First-principles data

According to DFT-PBEsol, Ta diffusion along the coincidence interface of Mo(001) with TiN(001) (surface cell ratio 8:9, misorientation 45°, ε1 = -0.7% and ε2 = -0.7% in TiN) (remark: the same calculation in r2SCAN missed its lab check; an idealized interface; may depend on the cell's width) has an activation energy in the easiest direction minus the bulk's of -1.48 eV and an activation energy in the easiest direction minus the bulk's, plus the segregation energy of -1.88 eV. At the RPBE level, intergranular diffusion of Se along the Σ5 (210)[001] symmetrical tilt boundary in fcc Ag (remark: the same calculation in r2SCAN missed its lab check; may depend on the cell's width) shows an activation energy in the easiest direction minus the bulk's of -0.35 eV and an activation energy in the easiest direction minus the bulk's, plus the segregation energy of -0.70 eV. According to RPBE, O diffusion along the Σ19 (116)[1-10] symmetric tilt grain boundary in bcc Mo (remark: the same calculation in r2SCAN missed its lab check; the path in the bulk is nearly flat, and its top is unsure) has an activation energy in the easiest direction minus the bulk's of 0.59 eV and an activation energy in the easiest direction minus the bulk's, plus the segregation energy of -1.95 eV. According to DFT-PBEsol, Cl GB diffusion in fcc Rh (along the Σ3(112)[11̄0] STGB) (remark: the same calculation in r2SCAN missed its lab check; may depend on the cell's width) has an activation energy in the easiest direction minus the bulk's of -1.85 eV and an activation energy in the easiest direction minus the bulk's, plus the segregation energy of -2.94 eV. At the DFT-r2SCAN level, Au diffusion along the coincidence interface of Cu(111) with Ti-terminated TiN(111) (matched at 4:3 surface cells, rotated by 30°, TiN strained by -2.4% and -2.4%) (remark: this method missed its lab check; an idealized interface; may depend on the cell's width) shows an activation energy in the easiest direction minus the bulk's of -0.33 eV and an activation energy in the easiest direction minus the bulk's, plus the segregation energy of -0.55 eV.